Computed values

The (110) surface of Mg3V2O8 [Cmce] (ending in O over half a plane of O and MgVO) was studied in DFT (r2SCAN), where its filled surface-state position with respect to the VB maximum equals 0.79 eV and its average surface stress (f_xx + f_yy)/2 (positive in tension) equals 0.3 N/m. The (101) surface of BiCuW2O8 [P-1] (ending in O over O and O) was studied in DFT (r2SCAN), where its filled surface-state position with respect to the VB maximum equals 0.18 eV and its average surface stress (f_xx + f_yy)/2 (positive in tension) equals 1.6 N/m. Within DFT (r2SCAN), the (100) surface of ZnSc2O4 spinel (half a plane of Zn termination above Sc2O4) is found to have a filled surface-state position with respect to the VB maximum of 0.21 eV and an average surface stress (f_xx + f_yy)/2 (positive in tension) of -0.9 N/m. The (110) surface of cubic KH [#225] (KH termination above KH) was studied in DFT (r2SCAN), where its filled surface-state position with respect to the VB maximum equals 0.54 eV and its average surface stress (f_xx + f_yy)/2 (positive in tension) equals 0.1 N/m.